DFT results

According to r2SCAN, KCuMgS2 (P2/c) has a theoretical lowest direct bandgap of 2.81 eV. At the HSE06 level, C13H12N4O (P21) shows a theoretical lowest direct bandgap of 4.61 eV and a theoretical band gap in the presence of spin-orbit coupling of 4.54 eV. According to r2SCAN, CsK2Tl3F6 (C2/m) has a theoretical lowest direct bandgap of 3.62 eV and a theoretical band gap in the presence of spin-orbit coupling of 3.43 eV. According to HSE06, Na2CaVO(PO4)2 (Pnma) has a theoretical lowest direct bandgap of 4.11 eV.